compound & symmetry & case & method & remark & result & expt. \\
\hline
YCo2P2 & I4/mmm & -2.4% biaxial strain in the (100) plane, other dimensions held & r2SCAN & - & net magnetization 0.31 Bohr magnetons per atom & - \\
TaNi5 & Cmmm & -0.75% biaxial strain in the (001) plane & r2SCAN & - & mean atomic volume 11.4 A^3/atom & - \\
dinickel boride & C2/m & - & LDA & doubtful: it includes the strain energy of another functional's geometry & formation energy from the elements -0.32 eV per atom & Ni2B (tetragonal, I4/mcm): formation enthalpy = -63.8 kJ/mol, or -0.22 eV/atom (298 K) \\
NaCuCdS2 & P3m1 & - & AM05 & doubtful: the gap is so narrow that the bands may be crossed or inverted & calculated energy gap 0.12 eV & - \\
ScIn2AlN4 & R-3m & +2.4% biaxial strain in the (0001) plane & OFR2 & - & mean atomic volume 11.6 A^3/atom & - \\
Zn2CuAl & Cmmm & - & PBEsol & - & isotropic Poisson ratio (VRH) 0.368; longitudinal wave velocity of the polycrystalline aggregate 4.591 km s⁻¹; aggregate shear-wave velocity VS 2.099 km s⁻¹; Debye temperature (elastic) 294.4 K & - \\
VRuCo2 & P4/mmm & - & HSE12s & - & lowest zone-center optical phonon frequency (negative if imaginary) 173.7 cm^-1 & - \\
MgZn3S3Te & P3m1 & - & r2SCAN & - & mean atomic volume 22.5 A^3/atom & - \\